crystal, symmetry, functional, 300 K ab-plane hole mobility μ_h [cm² V⁻¹ s⁻¹], 300 K hole mobility along the crystallographic c axis [cm² V⁻¹ s⁻¹], average μ_h in the strain plane at 300 K [cm² V⁻¹ s⁻¹], hole mobility perpendicular to the strained plane at 300 K [cm² V⁻¹ s⁻¹]
trigonal InAl2N3, P3m1, PBEsol on HSE06 bands + spin-orbit coupling, 39.11, 0.623, 39.11, 0.623
BeCdSSe, P3m1, PBEsol on HSE06 bands + spin-orbit coupling, 80.08, 29.59, 80.08, 29.59